bare TiN(100) surface versus an amorphous SiO₂ surface with 4.1 OH per nm², initial uptake of RuO4 after the inhibitor butanethiol (100 Pa; a layer with a one-molecule gap in each cell wherever it stays), precursor gas at 10 Pa
functional: transition-state theory on rev-vdW-DF2//r2SCAN+rVV10 (no better than guessing on published processes)
remark: this method missed its lab check on sticking probabilities; first steps on ideal surfaces, not a film's selectivity; one patch of a glass that a learned potential made; the limits are for a further step that takes 1 s or no time; the slab has a lower form; this approach missed its lab check on selectivity; uptake on TiN(100) is rough
lower bound on log10 of the TiN(100):SiO₂ uptake-rate ratio at 150 °C: 8.7
lower bound on log10 of the TiN(100):SiO₂ uptake-rate ratio at 250 °C: 7.2
lower bound on log10 of the TiN(100):SiO₂ uptake-rate ratio at 350 °C: 6.2
upper limit of log10 of the uptake rate on TiN(100) over that on SiO₂ at 150 °C: 21.2
upper limit of log10 of the uptake rate on TiN(100) over that on SiO₂ at 250 °C: 19.6
upper limit of log10 of the uptake rate on TiN(100) over that on SiO₂ at 350 °C: 18.5